DFT results

| Formula | Symmetry | Theory | Remark | Energy of mixing from Hf2MoGe2 and Zr2MoGe2 in the P4/mbm structure [meV/atom] |
|---|---|---|---|---|
| HfZrMoGe2 | Cmmm | optB86b-vdW | doubtful: it includes the strain energy of another functional's geometry | -0.343 |